formula	space group	case	measured	method	remark	result
RuCu3Al6	P3m1	indium substitutional on aluminum (site 1 of 6), substitution level 1/18	-	PBEsol	-	density of states within about 0.4 eV of the Fermi level 0.219 states/eV per atom
LaRuIn	P31m	neutral In-on-Ru antisite (next to 6 In and 3 La), 27-atom cell, from the pure elements	-	r2SCAN	-	formation energy -0.38 eV
TiS3	P21/m	manganese substitutional on sulfur (site 1 of 3), substitution level 1/24	undoped TiS3 (P21/m): band gap = 1.3 eV	DD-PBE0	doubtful	calculated widest gap near the Fermi level 0.297 eV
CaRuO3	-	(001)-oriented film, approximately 8 Å thick, with Se on the outermost O sites	-	r2SCAN	-	density of states within about 0.2 eV of the Fermi level 0.275 states/eV per atom; spin polarisation near the Fermi level -67.74 %; largest spin moment on one atom 1.035 μB
BaGe7As10P2	P-1	-	-	SevenNet-l3i5 (machine-learned potential)	-	formation energy -0.15 eV/atom
TaO	Pm-3m	(110) surface, 12.8 Å film	-	HISS	-	calculated band gap 0.00 eV
ordered In0.5Ga0.5O	R-3m	(11-20) face, 7.5 Å thick film	-	LDA	doubtful: it includes the strain energy of another functional's geometry	surface energy 1.45 J/m2
MoPt5Cu4	P4/mmm	(101) surface, 10.9 Å film	-	HSE06	-	density of states within about 0.2 eV of the Fermi level 0.428 states/eV per atom
AuSn2Bi	R-3m	(11-20) surface, 8.5 Å film	-	PET-OMat-S (machine-learned potential)	-	surface energy 0.42 J/m2
K8Au4P2BiSb	Imm2	-	-	HSE06	-	volume 32.3 Å³/atom
Ga2Al4N5As	Cm	sulfur substitutional on nitrogen (site 2 of 5), substitution level 1/10	-	r2SCAN+D3(BJ)	-	substitution energy 1.22 eV
ordered Ba0.5Ca0.5CuSi	P-3m1	(11-20) face, 6.1 Å thick film	-	vdW-DF3-opt1	-	density of states within about 0.2 eV of the Fermi level 0.771 states/eV per atom
Co8Al3Si5	P1	-	-	N12	doubtful: it includes the strain energy of another functional's geometry	formation energy -0.77 eV/atom
TiPt2Al4	R-3m	(0001) face, 13.8 Å thick film	-	MVS	-	work function 4.43 eV
HfZr2S6	R-3	tantalum substitutional on hafnium, substitution level 1/4	-	PET-MAD-S 1.6+D3(BJ) (machine-learned potential)	-	substitution energy 1.81 eV
ordered GeSb2S0.5Te3.5	Pm	-	-	r2SCAN+rVV10	-	formation energy -0.10 eV/atom
MnGe2	I4/mcm	Sb substituting for Ge, 1 in 16	-	PBEsol	-	lattice constant a 5.890 Å; lattice constant c 4.970 Å; mean distance from the doped site to its 15 nearest neighbours 2.946 Å; change in volume per atom 1.948 %
SrCa5Se6	C2/m	(010) surface, 6.3 Å film	-	r2SCAN+D3(BJ)	-	electron affinity 2.68 eV
PuSb2	Cmce	-	-	r2SCAN	-	magnetic moment 1.64 μB/atom
ZrSn3S7Te	P3m1	neutral Te-on-Sn antisite (site 3 of 3), 36-atom cell	-	r2SCAN-L	-	density of states within about 0.4 eV of the Fermi level 0.193 states/eV per atom
W2MoN3	C2	neutral W-on-Mo antisite, 36-atom cell	-	r2SCAN+SOC	-	density of states within about 0.4 eV of the Fermi level 0.529 states/eV per atom
CoPdNi2Si4	Pm	platinum substitutional on nickel (6-fold site), x_Pt = 25%	-	r2SCAN	-	density of states within about 0.4 eV of the Fermi level 0.268 states/eV per atom
YPt5Al2	Fmmm	-	-	PBEsol	-	volume 15.5 Å³/atom
ZrCd	P4/nmm	neutral antisite cadmium on the zirconium sublattice, 36-atom simulation cell	-	PBEsol	-	density of states within about 0.4 eV of the Fermi level 0.715 states/eV per atom